Task: estimate the HLE17 result for Br$_2$CdO$_2$Sn$_2$ [C2/m, No. 12].
Answer: hole effective mass m$_h$* harmonically averaged over directions 1.541 m_e

Task: estimate the r2SCAN+rVV10 result for Sc2Se3 [P-3m1].
Answer: hole effective mass m$_h$* harmonically averaged over directions 0.688 m_e

Task: estimate the DFT-r2SCAN result for MgO$_8$S$_2$Sr [P$\bar{3}$m1, No. 164] (remark: doubtful).
Answer: hole effective mass m$_h$* harmonically averaged over directions 2.388 m_e

Q: What does DFT (LDA) give for Al$_2$Ga$_2$InSb$_5$ [Imm2, No. 44]?
A: The hole effective mass m$_h$* harmonically averaged over directions is 0.092 m_e.

Q: What does DFT-r2SCAN give for Mg$_2$O$_5$Zn$_3$ [Imm2, No. 44]?
A: The hole effective mass m$_h$* harmonically averaged over directions is 1.239 m_e.

Task: estimate the revTPSS result for KSnH [Ama2].
Answer: hole effective mass m$_h$* harmonically averaged over directions 0.418 m_e

Q: What does WC give for Y4In2O9 [Cm] (remark: doubtful)?
A: The hole effective mass m$_h$* harmonically averaged over directions is 2.127 m_e.

Q: What does DFT-PBEsol give for Mg3ZnSe4 [R-3m]?
A: The hole effective mass m$_h$* harmonically averaged over directions is 0.563 m_e, the arithmetic mean of the Voigt and Reuss shear moduli is 41.08 GPa, the aggregate Young's modulus Y (VRH) is 102.8 GPa, the c$_{11}$ is 124.1 GPa and the c$_{12}$ is 43.45 GPa.

Task: estimate the r2SCAN+D3(BJ) result for MgZn4S4Se [R3m].
Answer: hole effective mass m$_h$* harmonically averaged over directions 0.459 m_e

Task: estimate the DFT-r2SCAN result for Br$_5$IInNa$_2$Sb [P1, No. 1].
Answer: hole effective mass m$_h$* harmonically averaged over directions 0.532 m_e, maximum zone-centre vibrational frequency of the computational cell 166.5 cm⁻¹ and Na$_2$InSbI$_6$–Na$_2$InSbBr$_6$ mixing energy (R3 endmembers as reference) 5.858 meV per atom

Q: What does r2SCAN+D3(BJ) give for Br$_5$K$_2$Sb [C2, No. 5]?
A: The hole effective mass m$_h$* harmonically averaged over directions is 1.309 m_e.

Q: What does DFT-PBEsol give for AsBaMg$_2$P$_3$Sr$_3$ [Cm, No. 8]?
A: The hole effective mass m$_h$* harmonically averaged over directions is 0.462 m_e, the maximum zone-centre vibrational frequency of the computational cell is 318.8 cm⁻¹ and the BaSr$_3$Mg$_2$As$_4$–BaSr$_3$Mg$_2$P$_4$ mixing energy (Cm endmembers as reference) is 0.681 meV per atom.

Q: What does DFT (LDA) give for Be$_4$OSe$_3$ [P$\bar{4}$3m, No. 215]?
A: The hole effective mass m$_h$* harmonically averaged over directions is 0.471 m_e.

Q: What does DFT-r2SCAN give for In2Ga2AsP2Sb [P2] (remark: doubtful: the gap is so narrow that the bands may be inverted)?
A: The hole effective mass m$_h$* harmonically averaged over directions is 0.086 m_e.

Task: estimate the DFT-PBEsol result for GePtZr [F$\bar{4}$3m, No. 216].
Answer: hole effective mass m$_h$* harmonically averaged over directions 0.393 m_e, arithmetic mean of the Voigt and Reuss shear moduli 65.09 GPa, aggregate Young's modulus Y (VRH) 171.9 GPa, c$_{11}$ 224.8 GPa and c$_{12}$ 127.3 GPa

Task: estimate the DFT-PBEsol result for CaCl$_6$Zr [Fm$\bar{3}$m, No. 225] (remark: doubtful).
Answer: hole effective mass m$_h$* harmonically averaged over directions 1.867 m_e